Computed values

We ran r²SCAN on Ti2MnNi2Al5 (P4/mbm) and found that its Ti 3d projected DOS at the Fermi level (states/eV per Ti atom) is 1.03, its Mn 3d projected DOS at the Fermi level (states/eV per Mn atom) is 0.59, its Ni 3d projected DOS at the Fermi level (states/eV per Ni atom) is 0.35 and its Al 3p projected DOS at the Fermi level (states/eV per Al atom) is 0.16.
We ran r²SCAN on W2Cr4Al3C3 (C2/c) and found that its W 5d projected DOS at the Fermi level (states/eV per W atom) is 0.56, its Cr 3d projected DOS at the Fermi level (states/eV per Cr atom) is 0.96, its Al 3p projected DOS at the Fermi level (states/eV per Al atom) is 0.095 and its C 2p projected DOS at the Fermi level (states/eV per C atom) is 0.094.
We ran r²SCAN on CuInGa (P4/nmm) and found that its Cu 3d projected DOS at the Fermi level (states/eV per Cu atom) is 0.082, its In 5s projected DOS at the Fermi level (states/eV per In atom) is 0.070, its In 5p projected DOS at the Fermi level (states/eV per In atom) is 0.30, its Ga 4s projected DOS at the Fermi level (states/eV per Ga atom) is 0.089 and its Ga 4p projected DOS at the Fermi level (states/eV per Ga atom) is 0.30.
We ran r²SCAN+rVV10 on SrLa5Bi6 (C2/m) and found that its Sr 4d projected DOS at the Fermi level (states/eV per Sr atom) is 0.18, its La 5d projected DOS at the Fermi level (states/eV per La atom) is 0.16, its La 4f projected DOS at the Fermi level (states/eV per La atom) is 0.086, its Bi 6s projected DOS at the Fermi level (states/eV per Bi atom) is 0.002 and its Bi 6p projected DOS at the Fermi level (states/eV per Bi atom) is 0.53.
We ran r²SCAN on RuRh2PtGa4 (R-3m) and found that its Ru 4d projected DOS at the Fermi level (states/eV per Ru atom) is 0.54, its Rh 4d projected DOS at the Fermi level (states/eV per Rh atom) is 0.58, its Pt 5d projected DOS at the Fermi level (states/eV per Pt atom) is 0.32, its Ga 4s projected DOS at the Fermi level (states/eV per Ga atom) is 0.057 and its Ga 4p projected DOS at the Fermi level (states/eV per Ga atom) is 0.16.
We ran r²SCAN+rVV10 on Ca6PtSb2 (P-62m) and found that its Ca 3d projected DOS at the Fermi level (states/eV per Ca atom) is 0.34, its Pt 5d projected DOS at the Fermi level (states/eV per Pt atom) is 0.050, its Sb 5s projected DOS at the Fermi level (states/eV per Sb atom) is 0.008 and its Sb 5p projected DOS at the Fermi level (states/eV per Sb atom) is 0.16.
We ran r²SCAN on BaMgAg2In2 (P-3m1) and found that its Ba 5d projected DOS at the Fermi level (states/eV per Ba atom) is 0.79, its Ag 4d projected DOS at the Fermi level (states/eV per Ag atom) is 0.051, its In 5s projected DOS at the Fermi level (states/eV per In atom) is 0.038 and its In 5p projected DOS at the Fermi level (states/eV per In atom) is 0.71.
We ran r²SCAN on SrCoPdAl5 (Imm2) and found that its Sr 4d projected DOS at the Fermi level (states/eV per Sr atom) is 0.37, its Co 3d projected DOS at the Fermi level (states/eV per Co atom) is 1.10, its Pd 4d projected DOS at the Fermi level (states/eV per Pd atom) is 0.15 and its Al 3p projected DOS at the Fermi level (states/eV per Al atom) is 0.34.
We ran r²SCAN on FeCoRh2 (P4/mmm) and found that its Fe 3d projected DOS at the Fermi level (states/eV per Fe atom) is 0.46, its Co 3d projected DOS at the Fermi level (states/eV per Co atom) is 0.76 and its Rh 4d projected DOS at the Fermi level (states/eV per Rh atom) is 0.40.
When NiPd4In5 (P4/mmm) is calculated with r²SCAN, the Ni 3d projected DOS at the Fermi level (states/eV per Ni atom) is 0.55, the Pd 4d projected DOS at the Fermi level (states/eV per Pd atom) is 0.19, the In 5s projected DOS at the Fermi level (states/eV per In atom) is 0.070 and the In 5p projected DOS at the Fermi level (states/eV per In atom) is 0.28.
When CoRuP (Pnma) is calculated with r²SCAN, the Co 3d projected DOS at the Fermi level (states/eV per Co atom) is 0.64, the Ru 4d projected DOS at the Fermi level (states/eV per Ru atom) is 0.76 and the P 3p projected DOS at the Fermi level (states/eV per P atom) is 0.083.
When Nb4InB2P (P-6m2) is calculated with r²SCAN, the Nb 4d projected DOS at the Fermi level (states/eV per Nb atom) is 0.43, the In 5s projected DOS at the Fermi level (states/eV per In atom) is 0.003, the In 5p projected DOS at the Fermi level (states/eV per In atom) is 0.033, the B 2p projected DOS at the Fermi level (states/eV per B atom) is 0.016 and the P 3p projected DOS at the Fermi level (states/eV per P atom) is 0.050.
We ran r²SCAN on Y2ZrAlN (P4/mmm) and found that its Y 4d projected DOS at the Fermi level (states/eV per Y atom) is 0.63, its Zr 4d projected DOS at the Fermi level (states/eV per Zr atom) is 1.14, its Al 3p projected DOS at the Fermi level (states/eV per Al atom) is 0.058 and its N 2p projected DOS at the Fermi level (states/eV per N atom) is 0.056.
When Sc2Ru2C3 (C2/m) is calculated with r²SCAN, the Sc 3d projected DOS at the Fermi level (states/eV per Sc atom) is 0.46, the Ru 4d projected DOS at the Fermi level (states/eV per Ru atom) is 0.68 and the C 2p projected DOS at the Fermi level (states/eV per C atom) is 0.21.
When TiNi9As2 (P4/mmm) is calculated with r²SCAN, the Ti 3d projected DOS at the Fermi level (states/eV per Ti atom) is 0.37, the Ni 3d projected DOS at the Fermi level (states/eV per Ni atom) is 0.60, the As 4s projected DOS at the Fermi level (states/eV per As atom) is 0.031 and the As 4p projected DOS at the Fermi level (states/eV per As atom) is 0.52.
When W2CoIr5 (Amm2) is calculated with r²SCAN, the W 5d projected DOS at the Fermi level (states/eV per W atom) is 0.55, the Co 3d projected DOS at the Fermi level (states/eV per Co atom) is 0.74 and the Ir 5d projected DOS at the Fermi level (states/eV per Ir atom) is 0.51.
We ran r²SCAN on Li7In2 (P-3m1) and found that its In 5s projected DOS at the Fermi level (states/eV per In atom) is 0.043 and its In 5p projected DOS at the Fermi level (states/eV per In atom) is 1.54.
When CuGeSe3 (P21/m) is calculated with r²SCAN+rVV10, the Cu 3d projected DOS at the Fermi level (states/eV per Cu atom) is 0.33, the Ge 4s projected DOS at the Fermi level (states/eV per Ge atom) is 0.021, the Ge 4p projected DOS at the Fermi level (states/eV per Ge atom) is 0.040 and the Se 4p projected DOS at the Fermi level (states/eV per Se atom) is 0.29.
When Ca2Ag4Zn3Al (P-4m2) is calculated with r²SCAN, the Ca 3d projected DOS at the Fermi level (states/eV per Ca atom) is 0.62, the Ag 4d projected DOS at the Fermi level (states/eV per Ag atom) is 0.050, the Zn 3d projected DOS at the Fermi level (states/eV per Zn atom) is 0.007 and the Al 3p projected DOS at the Fermi level (states/eV per Al atom) is 0.80.
We ran r²SCAN on Sr2Rh4InAs3 (P-4m2) and found that its Sr 4d projected DOS at the Fermi level (states/eV per Sr atom) is 0.31, its Rh 4d projected DOS at the Fermi level (states/eV per Rh atom) is 0.51, its In 5s projected DOS at the Fermi level (states/eV per In atom) is 0.062, its In 5p projected DOS at the Fermi level (states/eV per In atom) is 0.42, its As 4s projected DOS at the Fermi level (states/eV per As atom) is 0.018 and its As 4p projected DOS at the Fermi level (states/eV per As atom) is 0.30.
We ran r²SCAN on Sr3LaAl8 (P3m1) and found that its La 5d projected DOS at the Fermi level (states/eV per La atom) is 0.82, its La 4f projected DOS at the Fermi level (states/eV per La atom) is 0.093, its Sr 4d projected DOS at the Fermi level (states/eV per Sr atom) is 0.48 and its Al 3p projected DOS at the Fermi level (states/eV per Al atom) is 0.34.
When Sr2Pd4ZnGa3 (P-4m2) is calculated with r²SCAN, the Sr 4d projected DOS at the Fermi level (states/eV per Sr atom) is 0.41, the Pd 4d projected DOS at the Fermi level (states/eV per Pd atom) is 0.23, the Zn 3d projected DOS at the Fermi level (states/eV per Zn atom) is 0.008, the Ga 4s projected DOS at the Fermi level (states/eV per Ga atom) is 0.076 and the Ga 4p projected DOS at the Fermi level (states/eV per Ga atom) is 0.61.
When La4Ni2InGe4 (C2/m) is calculated with r²SCAN, the La 5d projected DOS at the Fermi level (states/eV per La atom) is 0.46, the La 4f projected DOS at the Fermi level (states/eV per La atom) is 0.059, the Ni 3d projected DOS at the Fermi level (states/eV per Ni atom) is 0.51, the In 5s projected DOS at the Fermi level (states/eV per In atom) is 0.013, the In 5p projected DOS at the Fermi level (states/eV per In atom) is 0.29 and the Ge 4s projected DOS at the Fermi level (states/eV per Ge atom) is 0.014.
We ran r²SCAN+U on Sr3Mn2GaO9 (P-3m1) and found that its Sr 4d projected DOS at the Fermi level (states/eV per Sr atom) is 0.023, its Mn 3d projected DOS at the Fermi level (states/eV per Mn atom) is 0.006, its Ga 4s projected DOS at the Fermi level (states/eV per Ga atom) is 0.00, its Ga 4p projected DOS at the Fermi level (states/eV per Ga atom) is 0.007 and its O 2p projected DOS at the Fermi level (states/eV per O atom) is 0.34.